| Compound | Case | Method | Remark | ⁶⁹Ga isotropic hyperfine coupling [MHz] | Ga-69 dipolar hyperfine constant A_dip (A∥ = A_iso + 2A_dip) [MHz] |
|---|---|---|---|---|---|
| α-gallium(III) nitride | nitrogen self-interstitial next to iron replacing gallium, charge -1, spin 3/2, about Cs symmetry, nucleus: Ga with 4 N at 1.92 to 1.96 Å, 3.06 Å from the atom with the most spin, mean of 2 alike | PBEsol on HSE06 geometries | the isotropic part lacks core polarization | 11.1 | 0.97 |